Calculated properties

Compound & Space group & Case & Theory & Remark & Result \\
\hline
PZT 50/50 & R3m, no. 160 & Auᵢ center & DD-RSH-CAM & a lower state may be missing; spin-orbit coupling matters here, and is left out; less sure for a partly filled d or f shell; an unsure finite-size correction; this method missed its lab check & (5+/3+) transition level above the valence band 0.69 eV; (5+/3+) transition level below the conduction band 3.72 eV \\
ordered Hf₀.₅Zr₀.₅O₂ & Pc, no. 7 & Rh_{Hf} center, polar orthorhombic phase, Hf and Zr in alternate (001) planes, charge 0, spin 1/2, about C1 symmetry, nucleus: O with 1 Rh at 2.07 Å, 2 Zr at 2.13 to 2.25 Å and 1 Hf at 2.35 Å, 2.07 Å from the atom with the most spin & PBEsol on HSE06 geometries & - & ¹⁷O isotropic hyperfine coupling constant -18.9 MHz; A_dip(¹⁷O) (A∥ = A_iso + 2A_dip) -15.1 MHz; ¹⁷O quadrupolar coupling constant CQ -4.36 MHz; spin density integrated over the atom's Voronoi cell 0.095 electrons \\
elementary step (CH₃)₂NNH₂* → N(CH₃)₂* + NH₂* on the Ir(111) surface precovered by acetylacetonate (3.1 per nm²) & - & 1.61 nm² cell, acac: acetylacetonate & rev-vdW-DF2 & this method missed its lab check on clean surfaces' barriers; the layer has a lower arrangement that the search missed; the layer rearranges into a higher form than its reference, and a lower one may exist; the search may have missed a lower arrangement of the layer; it binds differently on the clean surface; the clean surface's cell may differ in width & ΔEa,app (covered − clean), with gas-phase reference states 1.45 eV \\
amorphous 1:3:6 indium-gallium-zinc oxide & - & Ga atom (bonded to 4 O; 3.97 Å from the defect) at an O vacancy (charge +2; the missing O was bonded to 4 Zn; nearest metals Zn at 2.4 Å, Zn at 2.8 Å, Zn at 3.0 Å, Zn at 3.1 Å and Ga at 3.6 Å) & DFT-r2SCAN & not checked against measurements; a learned potential made the glass; includes a lasting rearrangement of the glass; without the cell's charged background, about 0.2 eV higher per unit of positive charge; with the core hole its sign may differ & Ga 1s BE shift (initial state only) vs. mean Ga BE of the defect-free film -0.30 eV; initial-state contribution to the Ga 1s binding energy shift, referenced to the same atom with no defect present -0.03 eV \\
gas-phase reaction LaCp2(iPr) → LaCp2 + iPr & - & - & a collision-limit estimate on r²SCAN-D4//PBE0-D3(BJ) & not checked against measurements & common logarithm of an upper bound on the high-pressure-limit rate constant in s⁻¹ at 200 °C -2.5; common logarithm of an upper bound on the high-pressure-limit rate constant in s⁻¹ at 300 °C 1.6; common logarithm of an upper bound on the high-pressure-limit rate constant in s⁻¹ at 400 °C 4.5 \\
O vacancy with added NH near the a-La₂O₃/a-SiO₂ interface & - & 1.8 Å into the amorphous La2O3 from interface 1 & DFT-r2SCAN & one site in one model; a metastable level in HSE06; the glass itself may hold the carrier; the passivant doesn't stay bonded at the defect; its depth differs with its charge; the same calculation in HSE06 missed its lab check & thermodynamic charge-state transition energy (-1/-2) measured from the valence band top of amorphous La₂O₃ 2.88 eV \\
gas-phase protonolysis TS for Ti(OH)Cl₃ + H₂O → Ti(OH)₂Cl₂ + HCl & - & singlet path & ωB97X-D3(BJ) & - & H···Cl separation in the nascent bond 1.48 Å; Mayer bond order of the forming H-Cl bond 0.59 \\
thermal ALD of CoSi₂ on Co/Si-terminated CoSi₂(110) from Co(iPr-amd)2, then SiH₃CH₃ & - & doses: 10 Pa for 2 s then 100 Pa for 10 s, with 5 s purges, iPr-amd: N,N'-diisopropylacetamidinate & a mean-field microkinetic model on RPBE//rev-vdW-DF2 (worse than guessing on published processes) & this model missed its lab check; the precursor already loosens a ligand as it lands; the model has no sink for the precursor's carbon, so any that stays limits growth; the precursor may be bound too weakly, as this method favours another spin; no growth of CoSi2, with solid C favoured; that may be false, as this functional puts deposition too far uphill & net Co GPC at 200 °C 0.00 atoms/nm²; net Si GPC at 200 °C 0.00 atoms/nm²; net Co GPC at 300 °C 0.00 atoms/nm²; net Si GPC at 300 °C 0.00 atoms/nm²; net Co GPC at 400 °C 0.00 atoms/nm²; net Si GPC at 400 °C 0.00 atoms/nm² \\
bare AlN(10-10) & - & C atom (in C6H14N; bonded to H, N and 2 C; one of 2 alike) of the adsorbed product of the step SiH3(NiPr2) → SiH3* + NiPr2*, coverage 1.08 per nm² & HSE06 ΔSCF on r²SCAN+rVV10 geometries & not checked against measurements; the product may have lower forms & core-level C 1s binding-energy shift (relative to C bonded to H, N and 2 C in gaseous SiH3(NiPr2)) -0.75 eV \\
ZrO₂ in the antipolar Pbca structure with a cation-site Ti doping level of 12.5% & - & clamped to the polar phase's (111) plane at -2% biaxial strain, in its own lowest orientation, one quasi-random Zr28Ti4O64 cell & r²SCAN+rVV10 & not checked against measurements & shortest pseudocubic lattice parameter 4.959 Å; middle pseudocubic lattice parameter 5.016 Å; longest pseudocubic axis 5.197 Å \\
monoclinic hafnium oxide & - & (Si_{Hf}–La_{Hf}) defect complex, charge 0, spin 1/2, about C1 symmetry, nucleus: Hf with 7 O at 2.01 to 2.33 Å, 2.11 Å from the atom with the most spin & DD-PBE0 on HSE06 geometries & a lower, rearranged state exists; the isotropic part lacks core polarization & Hf-177 isotropic HFCC -11.4 MHz; axial part (A∥ − A_iso)/2 of the ¹⁷⁷Hf hyperfine tensor 0.56 MHz \\
3C-silicon carbide & - & Ni_{Si} center, 3C polytype, charge 0, spin 1, about Cs symmetry, nucleus: C with 3 Si at 1.86 to 1.89 Å and 1 Ni at 1.95 Å, 1.95 Å from the atom with the most spin & DD-PBE0 on HSE06 geometries & - & A_iso(¹³C) 17.8 MHz; ¹³C anisotropic hyperfine parameter b (A∥ = a + 2b) 7.80 MHz; spin density integrated over the atom's Voronoi cell 0.169 electrons \\
adsorbate-free Ti (0001) facet & - & surface Ti atom (bonded to H and 9 Ti; 0.1 Å below the adsorbate-free surface's top heavy atom; one of 2 alike) beside the adsorbed product of the step SiH4 → SiH3* + H*, coverage 0.84 per nm² & PBEsol ΔSCF on r²SCAN+rVV10 geometries & its lab check passed, but had no case like this; the product may have lower forms & BE(Ti 2p3/2) relative to the Fermi edge with single-line experimental calibration 453.73 eV; ΔBE(Ti 2p3/2) vs. the substrate peak 0.00 eV \\
wurtzite GaN with Gd on 33.3% of the cation sites & - & (0001) film at +1% biaxial strain, one quasi-random Ga32Gd16N48 cell & r²SCAN+rVV10 & - & (σxx + σyy)/2 with z along the plane normal, tensile positive 2.3 GPa \\
bare (110) surface of InAs & - & etch step CH3F(g) → CH3 (on 1 As) + F (on 1 In) (CH3F breaking its C-F bond), 1.57 nm² cell & HSE06-D3(BJ)//r²SCAN+rVV10 & not checked against measurements & activation barrier relative to the adsorbed reactants 0.85 eV; energy of the transition state with respect to the infinitely separated reactants 0.45 eV; reverse activation energy 1.63 eV \\
SiH3SiH2 adsorbed on Ru(10-15) precovered with 8.9 O per nm² & - & 1.35 nm² cell & RPBE//rev-vdW-DF2 & the same calculation in rev-vdW-DF2 missed its lab check on clean surfaces; the layer rearranges into a higher form than its reference, and a lower one may exist; an adsorbate has partly split; an adsorbed state may be short-lived; the search may have missed a lower arrangement of the layer & formation energy referenced to gas-phase SiH₄ and H₂ -0.59 eV; shift in adsorption energy vs. the clean surface (positive if weaker) 2.32 eV \\
4H-SiC slab with SiO₂-covered polar surfaces & - & C atom (bonded to 4 Si at 1.87 to 1.97 Å; 3.1 Å from the defect's centre; 1.3 Å into the 4H-SiC from the interface at the Si face (0001) of 4H-SiC) at a C vacancy (charge +2; 3.8 Å into the 4H-SiC from the interface at the Si face (0001) of 4H-SiC) in a stack & r²SCAN ΔSCF on HSE06 geometries & atoms' shifts narrowly missed their lab check; one small model of the interface & C 1s binding energy minus its average over interior sites of the 4H-SiC without the defect 1.13 eV \\
amorphous In-Zn-O with In:Zn = 1:2 & - & O atom (bonded to 1 In and 3 Zn; 2.67 Å from the defect) at an O vacancy (charge +2; the missing O was bonded to 2 In and 1 Zn; nearest metals In at 2.1 Å, Zn at 2.2 Å, In at 2.3 Å, Zn at 2.6 Å and Zn at 3.2 Å) & HSE06 on r²SCAN geometries & such values missed their lab check; a learned potential made the glass & ¹⁷O quadrupolar coupling constant C_Q -2.97 MHz \\
rearranged a-Si₃N₄ slab with NH₂ and NH species & - & one impact of a neutral 5 eV Cl atom, incident along the normal, aimed at a point 0.1 Å from the highest Si atom, on a line that passes 0.60 Å from H 0.7 Å above the top and 0.66 Å from N at the top, slab at 0 K, depths below the host's highest atom, negative above it & r²SCAN molecular dynamics & one trajectory, not a mean; a learned potential made the glass & nearest-neighbor distance dNN of the projectile at 1.3 fs 2.99 Å; nearest-neighbor distance dNN of the projectile at 13.3 fs 2.23 Å; nearest-neighbor distance dNN of the projectile at 25.3 fs 1.54 Å; nearest-neighbor distance dNN of the projectile at 39.2 fs 2.08 Å; nearest-neighbor distance dNN of the projectile at 58.4 fs 2.20 Å; nearest-neighbor distance dNN of the projectile at 80.2 fs 2.29 Å \\
a-InGaZnO₄ surface at a coverage of 6.9 OH/nm² & - & band of the symmetric Ga-C stretch of CH3 bonded to Ga (one mode per cell) at the reacting site before the step O-GaMe2* + H2O → O-GaMe(OH)* + CH4 (earlier: GaMe3 binds at O-H and loses Me as CH4), 1.2 nm² cell & rev-vdW-DF2 & not checked against measurements; one small patch, and a learned potential made the glass & absolute IR intensity A per cell (E-field perpendicular to the surface) 13 km/mol \\
Ge & Fd-3m & interstitial Co at the perfect screw dislocation, Burgers vector 1/2⟨110⟩, line along ⟨110⟩, core structure: glide set, reconstructed with a double period, one defect per 16.1 Å of line & DFT-r2SCAN & this method missed its lab check in Si & dislocation binding energy of the defect with charge 0, positive if attractive 1.07 eV \\
(2×1)-reconstructed Si₀.₅Ge₀.₅(100) with each dimer atom capped by a single Cl & - & O atom (bonded to 2 Si of the surface) of adsorbed atomic O, coverage 0.82 per nm² & r²SCAN+rVV10 & one random arrangement of the alloy; a bond of the surface opens & shortest O–Si bond length to the surface 1.63 Å; max. O-Si bond length (adsorbate-substrate) 1.65 Å; vertical position with respect to the top non-H surface atom prior to adsorption -2.2 Å \\
protonolysis reaction Ti(CH₃)Cl₃(g) + HI(g) → Ti(CH₃)Cl₂I(g) + HCl(g) & - & - & ωB97X-D3(BJ) & - & ΔS of reaction at 1 bar and 298 K 6.4 J/(mol K); reaction zero-point energy change ΔE_ZPE 1.9 kJ mol⁻¹ \\
porous organosilicate glass (SiCOH) with two methyl groups to three Si (modelled as Si27C18O45H54) & - & reaction Si-O + CH3OH → Si-OCH3 + H-O of one molecule with one Si-O bond, at one 1.61 Å bond picked as typical, with the attacked Si bonded to 4 O, and the leaving O to 2 Si at an angle of 143° to the bond & transition-state theory on r²SCAN+rVV10 & not checked against measurements; the glass is a bond-switching model; the highest of 2 saddles; rough, as the saddle's unstable mode wasn't resolved; no tunnelling or back reaction & log10 prefactor (s⁻¹, incl. ZPE term, 25 °C) 11.5; common logarithm of the rate constant in s⁻¹ at T = 400 °C, given a molecule neighboring the bond -1.8; decadic logarithm of the rate in s⁻¹, normalised per bond, with the dissolved molecules in equilibrium with 1 bar of gas at 400 °C -5.7; log10 prefactor (s⁻¹, incl. ZPE term, 400 °C) 11.3; common logarithm of the rate constant in s⁻¹ at T = 900 °C, given a molecule neighboring the bond 3.8; decadic logarithm of the rate in s⁻¹, normalised per bond, with the dissolved molecules in equilibrium with 1 bar of gas at 900 °C -1.3 \\